Simulation summary

K2N3Br in P4/mbm; PET-OMat-S (machine-learned potential); volume per atom: 23 Å³ per atom
LiMgO2Rb in C2/m, No. 12; DFT-PBEsol; E_form: -2.0 eV/atom